Compound	Symmetry	Functional	Remark	Result
B1 magnesium oxide (100) on orthorhombic indium monosulfide (010)	-	r²SCAN+rVV10 with HSE06 band edges	-	hole barrier from the film into the substrate 0.380 eV; electron barrier from the substrate into the film 5.19 eV
interface of β-AlxIn1−xGaO3 (x = 0.75) with β-(AlxGa1−x)2O3 (x = 0.75) grown on β-Al1.25In0.25Ga0.5O3(010)	-	a dielectric-dependent hybrid + SOC	this method failed a lab check: barrier for holes	hole barrier from the first layer into the second layer 0.166 eV
Er2MgIr3(103)	P4/mmm	DFT-r2SCAN	-	specific surface energy 1.81 J/m²
F-43m GaAs(110) on P31c Si3N4(10-10)	-	r²SCAN+rVV10 with HSE06 band edges	-	hole barrier from the film into the substrate 1.89 eV; electron barrier from the substrate into the film -2.95 eV
orthorhombic strontium stannate (001) on cubic germanium(110), lattice match 2	-	r²SCAN+rVV10 with HSE06 band edges	-	hole barrier from the film into the substrate -3.56 eV; electron barrier from the substrate into the film -0.659 eV
rock-salt PaN	-	DFT-r2SCAN	-	magnetic moment 0.00 μB/atom
NaMgZnAlS4	I-4	DFT-r2SCAN	-	ρ 2.54 g cm⁻³; ΔE vs. competing phases 41 meV atom⁻¹; cohesive energy 3.79 eV/atom
Fm-3m Ir(100) on Cmcm YGe(111)	-	r²SCAN+rVV10	-	ideal work of separation 3.99 J/m²; shortest nearest-neighbour distance across the interface 2.41 Å; interfacial contact potential 2.01 eV